{"formula": "Sr2Ga3Ge4", "sg": "Cmce", "xc": "DFT (r2SCAN)", "ε2^inter(0.5 eV)": 84, "ε2^inter(0.75 eV)": 54, "ε2^inter(1 eV)": 42, "ε2^inter(1.25 eV)": 38, "ε2^inter(1.5 eV)": 38, "ε2^inter(2 eV)": 26}
{"formula": "HgSnAs2", "sg": "I-42d", "xc": "r2SCAN+rVV10", "ε2^inter(0.5 eV)": 5.7, "ε2^inter(0.75 eV)": 6.1, "ε2^inter(1 eV)": 7.7, "ε2^inter(1.25 eV)": 14, "ε2^inter(1.5 eV)": 19, "ε2^inter(2 eV)": 12}
{"formula": "CoB", "sg": "Pnma", "xc": "DFT (r2SCAN)", "ε2^inter(3 eV)": 10, "ε2^inter(5 eV)": 10}
{"formula": "Nb4Zn2C", "sg": "Fd-3m", "xc": "DFT (r2SCAN)", "ε2^inter(3 eV)": 18, "ε2^inter(5 eV)": 9.5}
{"formula": "ZrNbBi", "sg": "I4/mmm", "xc": "DFT (r2SCAN)", "ε2^inter(0.5 eV)": 41, "ε2^inter(0.75 eV)": 30, "ε2^inter(1 eV)": 31, "ε2^inter(1.25 eV)": 30, "ε2^inter(1.5 eV)": 23, "ε2^inter(2 eV)": 20}
{"formula": "SrCaAgIn", "sg": "F-43m", "xc": "DFT (r2SCAN)", "ε2^inter(0.5 eV)": 73, "ε2^inter(0.75 eV)": 21, "ε2^inter(1 eV)": 10, "ε2^inter(1.25 eV)": 6.2, "ε2^inter(1.5 eV)": 5.4, "ε2^inter(2 eV)": 6.9}
{"formula": "Y2PtZn2", "sg": "C2/m", "xc": "DFT (r2SCAN)", "ε2^inter(3 eV)": 8.6, "ε2^inter(5 eV)": 5.8}
{"formula": "Ba2Pd3PtAs4", "sg": "P-4m2", "xc": "DFT (r2SCAN)", "ε2^inter(0.5 eV)": 45, "ε2^inter(0.75 eV)": 31, "ε2^inter(1 eV)": 29, "ε2^inter(1.25 eV)": 23, "ε2^inter(1.5 eV)": 14, "ε2^inter(2 eV)": 7.4}
{"formula": "MgPd2Ga8", "sg": "C2/m", "xc": "DFT (r2SCAN)", "ε2^inter(0.5 eV)": 117, "ε2^inter(0.75 eV)": 77, "ε2^inter(1 eV)": 58, "ε2^inter(1.25 eV)": 50, "ε2^inter(1.5 eV)": 39, "ε2^inter(2 eV)": 29}
{"formula": "HfTaFeCo", "sg": "F-43m", "xc": "DFT (r2SCAN)", "ε2^inter(0.5 eV)": 64, "ε2^inter(0.75 eV)": 28, "ε2^inter(1 eV)": 19, "ε2^inter(1.25 eV)": 17, "ε2^inter(1.5 eV)": 16, "ε2^inter(2 eV)": 22}
{"formula": "UFeGa", "sg": "P-62m", "xc": "DFT (r2SCAN)", "ε2^inter(0.5 eV)": 76, "ε2^inter(0.75 eV)": 60, "ε2^inter(1 eV)": 42, "ε2^inter(1.25 eV)": 36, "ε2^inter(1.5 eV)": 33, "ε2^inter(2 eV)": 25}
{"formula": "Sc2CoIr3Si4", "sg": "P-4m2", "xc": "DFT (r2SCAN)", "ε2^inter(3 eV)": 13, "ε2^inter(5 eV)": 7.0}
{"formula": "Ba2Ni3Ga5", "sg": "Ibam", "xc": "DFT (r2SCAN)", "ε2^inter(0.5 eV)": 79, "ε2^inter(0.75 eV)": 50, "ε2^inter(1 eV)": 32, "ε2^inter(1.25 eV)": 27, "ε2^inter(1.5 eV)": 20, "ε2^inter(2 eV)": 13}
{"formula": "Rh2ZrAl", "sg": "Fm-3m", "xc": "DFT (r2SCAN)", "ε2^inter(3 eV)": 18, "ε2^inter(5 eV)": 14}
{"formula": "CH3NH3InI3", "sg": "Pm", "xc": "r2SCAN+rVV10", "ε2^inter(0.5 eV)": 0.00, "ε2^inter(0.75 eV)": 0.00, "ε2^inter(1 eV)": 0.00, "ε2^inter(1.25 eV)": 0.00, "ε2^inter(1.5 eV)": 0.00, "ε2^inter(2 eV)": 0.84}
{"formula": "Mg2PdIn2", "sg": "I41/amd", "xc": "DFT (r2SCAN)", "ε2^inter(3 eV)": 6.5, "ε2^inter(5 eV)": 2.9}
{"formula": "Sr3Zn2In", "sg": "Cmmm", "xc": "DFT (r2SCAN)", "ε2^inter(0.5 eV)": 69, "ε2^inter(0.75 eV)": 28, "ε2^inter(1 eV)": 19, "ε2^inter(1.25 eV)": 14, "ε2^inter(1.5 eV)": 13, "ε2^inter(2 eV)": 12}
{"formula": "TiFePdGa", "sg": "F-43m", "xc": "DFT (r2SCAN)", "ε2^inter(3 eV)": 16, "ε2^inter(5 eV)": 8.4}
{"formula": "Rh5IrB4", "sg": "C2/m", "xc": "DFT (r2SCAN)", "ε2^inter(0.5 eV)": 80, "ε2^inter(0.75 eV)": 42, "ε2^inter(1 eV)": 25, "ε2^inter(1.25 eV)": 23, "ε2^inter(1.5 eV)": 23, "ε2^inter(2 eV)": 16}
{"formula": "AgBiO3", "sg": "R-3", "xc": "DFT (r2SCAN)", "ε2^inter(0.5 eV)": 9.5, "ε2^inter(0.75 eV)": 4.9, "ε2^inter(1 eV)": 4.5, "ε2^inter(1.25 eV)": 5.3, "ε2^inter(1.5 eV)": 5.3, "ε2^inter(2 eV)": 5.0}
{"formula": "Ca6Si2ON", "sg": "Fm-3m", "xc": "DFT (r2SCAN)", "ε2^inter(3 eV)": 6.6, "ε2^inter(5 eV)": 7.0}
{"formula": "Y4ZnAl3", "sg": "P4/mmm", "xc": "DFT (r2SCAN)", "ε2^inter(3 eV)": 16, "ε2^inter(5 eV)": 4.4}
{"formula": "TaWB", "sg": "Cmcm", "xc": "DFT (r2SCAN)", "ε2^inter(0.5 eV)": 48, "ε2^inter(0.75 eV)": 45, "ε2^inter(1 eV)": 37, "ε2^inter(1.25 eV)": 29, "ε2^inter(1.5 eV)": 25, "ε2^inter(2 eV)": 23}
{"formula": "Mg2Cu3Ge2", "sg": "C2/m", "xc": "DFT (r2SCAN)", "ε2^inter(3 eV)": 14, "ε2^inter(5 eV)": 6.6}
{"formula": "MgRuAl", "sg": "I4mm", "xc": "DFT (r2SCAN)", "ε2^inter(0.5 eV)": 1.4, "ε2^inter(0.75 eV)": 11, "ε2^inter(1 eV)": 15, "ε2^inter(1.25 eV)": 14, "ε2^inter(1.5 eV)": 18, "ε2^inter(2 eV)": 12}
{"formula": "CaPd2Bi", "sg": "Pmmn", "xc": "DFT (r2SCAN)", "ε2^inter(3 eV)": 8.1, "ε2^inter(5 eV)": 7.2}
{"formula": "YMg5Cu2", "sg": "Immm", "xc": "DFT (r2SCAN)", "ε2^inter(0.5 eV)": 73, "ε2^inter(0.75 eV)": 43, "ε2^inter(1 eV)": 25, "ε2^inter(1.25 eV)": 22, "ε2^inter(1.5 eV)": 17, "ε2^inter(2 eV)": 15}
{"formula": "LaYInAl", "sg": "F-43m", "xc": "DFT (r2SCAN)", "ε2^inter(0.5 eV)": 7.6, "ε2^inter(0.75 eV)": 23, "ε2^inter(1 eV)": 30, "ε2^inter(1.25 eV)": 47, "ε2^inter(1.5 eV)": 42, "ε2^inter(2 eV)": 25}
{"formula": "ScO", "sg": "R-3m", "xc": "DFT (r2SCAN)", "ε2^inter(0.5 eV)": 30, "ε2^inter(0.75 eV)": 15, "ε2^inter(1 eV)": 11, "ε2^inter(1.25 eV)": 9.5, "ε2^inter(1.5 eV)": 10, "ε2^inter(2 eV)": 8.9}
{"formula": "Au3Zn5", "sg": "C2/m", "xc": "DFT (r2SCAN)", "ε2^inter(3 eV)": 10, "ε2^inter(5 eV)": 3.3}
{"formula": "Y2Ni3RhGa4", "sg": "P-4m2", "xc": "DFT (r2SCAN)", "ε2^inter(3 eV)": 8.8, "ε2^inter(5 eV)": 6.2}
{"formula": "Zr2Cu", "sg": "C2/m", "xc": "DFT (r2SCAN)", "ε2^inter(0.5 eV)": 77, "ε2^inter(0.75 eV)": 48, "ε2^inter(1 eV)": 45, "ε2^inter(1.25 eV)": 38, "ε2^inter(1.5 eV)": 36, "ε2^inter(2 eV)": 22}